Computed values

TlIn$_2$WF$_8$ (thallium indium tungsten fluoride) (space group C2/m, no. 12) | HSE06 | maximum magnitude of the atomic-sphere moment μ(W) 0.91 Bohr magnetons
ZrNbB4 (space group P6/mmm) | r²SCAN | occupation n_4d per Zr atom 3.0 | band center ε_4d − E$_F$ of occupied Zr states -4.14 eV | occupation n_4d per Nb atom 4.1 | band center ε_4d − E$_F$ of occupied Nb states -4.48 eV | occupation n_2p per B atom 2.5 | band center ε_2p − E$_F$ of occupied B states -5.67 eV
Cs$_3$OsO$_5$ (cesium osmium oxide) (space group Cmcm, no. 63) | r²SCAN | minimum Os–O interatomic distance 1.78 Å | minimum Cs–O interatomic distance 2.95 Å
Ra$_2$SrTi$_3$O$_9$ (radium strontium titanium oxide) (space group Cmm2, no. 35) | r²SCAN | conduction-band effective mass along a 0.50 m_0 | electron mass parallel to the b-axis 0.51 m_0 | electron effective mass along the c axis 21 m_0